DFT results

Cu2Se [Pn-3m]
functional: r2SCAN
elastic stiffness constant C11: 55.60 GPa
elastic stiffness constant C12: 58.34 GPa
elastic stiffness constant C44: 0.55 GPa